Calculated properties

Q: What does PBEsol give for layered hexagonal (held flat) Ga0.75Sc0.25N with B on 12.5% of the cation sites (stress-free, one quasi-random Ga30Sc12B6N48 cell) (remark: the same calculation in HSE06 missed its lab check)?
A: The calculated energy gap (counting any defect levels) is 1.7 eV.

Task: estimate the PBEsol result for Sc-doped polar orthorhombic (Pca2_1) Hf₀.₅Zr₀.₅O₂ with Sc on 6.25% of cation sites, compensating vacancies on 1.56% and uncompensated vacancies on 3.12% of the O sites (fully relaxed, single Hf₁₅Zr₁₅Sc₂O₆₁ SQS) (remark: not checked against measurements).
Answer: calculated energy gap (counting any defect levels) 1.2 eV

Task: estimate the HSE06 on r2SCAN+rVV10 geometries result for monoclinic P21/c ZrO₂ with 6.25% cation-site La doping and 1.56% of O sites vacant for charge compensation (film constrained in plane to the (111) net of the polar phase, biaxially strained by +1%, own lowest-energy orientation, alloy modeled by one Zr₃₀La₂O₆₃ SQS) (remark: not checked against measurements).
Answer: calculated energy gap (counting any defect levels) 5.0 eV

Task: estimate the HSE06 on r2SCAN+rVV10 geometries result for wz-AlN with a cation-site Lu concentration of 16.7% ((0001) film, +1% biaxial strain, Al₄₀Lu₈N₄₈ SQS cell, homogeneous polarization switching via the h-BN-like structure).
Answer: calculated energy gap (at the transition state) 3.3 eV

Task: estimate the HSE06 on r2SCAN+rVV10 geometries result for tetragonal-phase ZrO₂ with space group P42/nmc (coherent with the (111) plane of the polar phase at 0% biaxial strain, in its own most stable orientation) (remark: not checked against measurements).
Answer: calculated energy gap 5.7 eV

Task: estimate the LDA result for wz-AlN with a cation-site Nd concentration of 16.7% (fully relaxed, single Al₄₀Nd₈N₄₈ SQS) (remark: the same calculation in HSE06 missed its lab check; 4f levels left out).
Answer: calculated energy gap (counting any defect levels) 2.9 eV

Q: What does HSE06 on r2SCAN+rVV10 geometries give for t-phase Hf₀.₅Zr₀.₅O₂ (P42/nmc) with 3.12% Ca (cation-site basis) and 1.56% compensating O vacancies (O-site basis) (film constrained in plane to the (001) net of the polar phase, biaxially strained by -2%, own lowest-energy orientation, alloy modeled by one Zr₁₆Hf₁₅CaO₆₃ SQS) (remark: not checked against measurements)?
A: The calculated energy gap (counting any defect levels) is 5.6 eV.

Task: estimate the HSE06 on r2SCAN+rVV10 geometries result for wurtzite Al0.75Sc0.25N with compensating vacancies on 4.17% of the cation sites and compensating vacancies on 4.17% of the N sites (stress-free, one quasi-random Al34Sc12N46 cell, lowest unconstrained path found for polarization reversal in 48 formula units).
Answer: calculated energy gap (at the transition state) 2.8 eV

Task: estimate the r2SCAN+rVV10 result for anatase TiO2 with 2 P for Ti and 2 N for O in 8 formula units (lowest arrangement found, stress-free, space group P21) (remark: not checked against measurements).
Answer: calculated energy gap 2.2 eV

Task: estimate the HSE06 on r2SCAN+rVV10 geometries result for Ca/O co-substituted wurtzite AlN (8.33% of cation sites Ca, 8.33% of anion sites O) (fully relaxed, single Al₄₄Ca₄N₄₄O₄ SQS) (remark: this method missed its lab check).
Answer: calculated energy gap (counting any defect levels) 4.6 eV

Q: What does r2SCAN+rVV10 give for polar orthorhombic ZrO₂ (space group Pca2_1) with 3.12% of the cations replaced by Y and 3.12% by V (fully relaxed, single Zr₃₀YVO₆₄ SQS) (remark: not checked against measurements)?
A: The calculated energy gap (counting any defect levels) is 2.0 eV.

Task: estimate the r2SCAN+rVV10 result for Sc-doped layered hexagonal GaN (58.3% of cation sites, layers held flat) (fully relaxed, single Sc₂₈Ga₂₀N₄₈ SQS) (remark: the same calculation in HSE06 missed its lab check).
Answer: calculated energy gap (counting any defect levels) 1.7 eV

Task: estimate the HSE06 on r2SCAN+rVV10 geometries result for zinc blende Al0.67Sc0.33N with Ge on 18.8% of the cation sites and compensating vacancies on 6.25% of the cation sites (stress-free, one quasi-random Al20Sc16Ge9N48 cell) (remark: this method missed its lab check).
Answer: calculated energy gap (counting any defect levels) 2.7 eV

Q: What does r2SCAN+rVV10 give for Ti:HfO₂ in the antipolar Pbca phase, 6.25 cation% Ti (film constrained in plane to the (001) net of the polar phase, biaxially strained by -3%, own lowest-energy orientation, alloy modeled by one Hf₃₀Ti₂O₆₄ SQS) (remark: not checked against measurements)?
A: The calculated energy gap (counting any defect levels) is 3.5 eV.

Q: What does LDA give for wz-Ga₀.₇₅Sc₀.₂₅N with a cation-site Al concentration of 50% (fully relaxed, single Al₂₄Sc₁₂Ga₁₂N₄₈ SQS) (remark: the same calculation in HSE06 missed its lab check)?
A: The calculated energy gap (counting any defect levels) is 3.5 eV.

Task: estimate the r2SCAN+rVV10 result for a stack of α-In2Se3-type In2S3 (fourfold side up), α-In2Se3-type In2S3 (fourfold side down) and α-In2Se3-type In2S3 (fourfold side up) (bottom to top) in AcBbA BcCaB CbAaC stacking (sites lettered from the bottom, anions in capitals) (remark: not checked against measurements).
Answer: calculated energy gap 1.3 eV

Q: What does HSE06 on r2SCAN+rVV10 geometries give for Sc-doped polar orthorhombic ZrO₂ (Pca2₁) with Sc on 6.25% of cation sites and charge-compensating vacancies on 1.56% of O sites (film constrained in plane to the (111) net of the polar phase, biaxially strained by -2%, own lowest-energy orientation, alloy modeled by one Zr₃₀Sc₂O₆₃ SQS) (remark: not checked against measurements)?
A: The calculated energy gap (counting any defect levels) is 4.9 eV.

Q: What does LDA give for wz-AlN with a cation-site Sc concentration of 16.7% ((0001) epitaxial film, -3% biaxial strain, alloy modeled by one Al₄₀Sc₈N₄₈ SQS) (remark: the same calculation in HSE06 missed its lab check)?
A: The calculated energy gap (counting any defect levels) is 4.0 eV.

Task: estimate the LDA result for t-phase HfO₂ (P42/nmc) with 9.38% Zn (cation-site basis) and 4.69% compensating O vacancies (O-site basis) (fully relaxed, single Hf₂₉Zn₃O₆₁ SQS) (remark: not checked against measurements; the tetragonal cell is distorted, and is tetragonal only on average).
Answer: calculated energy gap (counting any defect levels) 4.0 eV

Task: estimate the HSE06 on r2SCAN+rVV10 geometries result for antipolar orthorhombic (Pbca) ZrO2 with Ca on 3.12% of the cation sites and compensating vacancies on 1.56% of the O sites (clamped to the polar phase's (111) plane at 0% biaxial strain, in its own lowest orientation, one quasi-random Zr31CaO63 cell) (remark: not checked against measurements).
Answer: calculated energy gap (counting any defect levels) 5.2 eV

Task: estimate the HSE06 result for P21/c Hf₀.₅Zr₀.₅O₂ with 12.5% of the cations replaced by Sc and 12.5% by Ta (fully relaxed, single Hf₁₂Zr₁₂Sc₄Ta₄O₆₄ SQS) (remark: not checked against measurements).
Answer: calculated energy gap (counting any defect levels) 5.0 eV

Task: estimate the r²SCAN result for the tetragonal polymorph of ZrO₂ (P42/nmc) with 6.25% of its cation sites taken by La and 6.25% by Nb (fully relaxed, single Zr₂₈La₂Nb₂O₆₄ SQS) (remark: not checked against measurements).
Answer: calculated energy gap (counting any defect levels) 3.7 eV

Task: estimate the HSE06 on r2SCAN+rVV10 geometries result for Sb-doped polar orthorhombic ZrO₂ (Pca2₁) with Sb on 12.5% of cation sites and charge-compensating vacancies on 3.12% of O sites (unstressed, one Zr₂₈Sb₄O₆₂ SQS, +P to −P along the lowest unconstrained path located, 32 f.u. switched).
Answer: calculated energy gap (at the transition state) 3.3 eV

Q: What does HSE06 on r2SCAN+rVV10 geometries give for Gd,Ce-codoped polar orthorhombic (Pca2_1) Hf₀.₅Zr₀.₅O₂ with Gd on 6.25% and Ce on 3.12% of the cation sites and compensating vacancies on 1.56% of the O sites (unstressed, one Zr₁₅Hf₁₄Gd₂CeO₆₃ SQS, uniform polarization inversion, SA-type oxygen displacement across the cation planes, Pbcm structure on the path) (remark: 4f levels left out)?
A: The calculated energy gap (at the transition state) is 3.5 eV.